Computed values

## MgZrTe3 (P21/m)
r2SCAN+rVV10 results
density: 5.64 g/cm³
energy above competing phases: 22 meV/atom
cohesive energy: 4.09 eV/atom
states at Fermi level: 0.08 per eV per atom

## Be₃Bi₂P₄ (P-1, no. 2)
r2SCAN+rVV10 results
volume: 19.8 Å³/atom

## Ti₂CrSn₄ (Ama2, no. 40)
DFT (r2SCAN) results
volume: 20.8 Å³/atom

## In2B (Cmcm)
DFT (r2SCAN) results
magnetic moment: 0.00 μB/atom

## CuBSeS (Cc, no. 9)
DFT (r2SCAN) results
magnetic moment: 0.00 μB/atom

## Cu₉Si₁₂CO₃₂F₆ (P-1, no. 2)
r2SCAN+U+rVV10 results
volume: 11.8 Å³/atom

## In2AsN (P21)
PET-MAD, harmonic, on a structure that the potential relaxed and DFT didn't results
lowest optical phonon at Γ (negative if imaginary) by a learned potential: 17 cm⁻¹
highest phonon at Γ without the LO shift by a learned potential: 581 cm⁻¹
lowest phonon among the waves that double the cell (negative if imaginary) by a learned potential: 8 cm⁻¹
most imaginary phonon (negative, or 0 if there is none) by a learned potential: 0 cm⁻¹
top of the phonon spectrum by a learned potential: 601 cm⁻¹
mean phonon frequency by a learned potential: 232 cm⁻¹

## Pd4Te3 (I-43d)
DFT (r2SCAN) results
formation energy: -0.23 eV/atom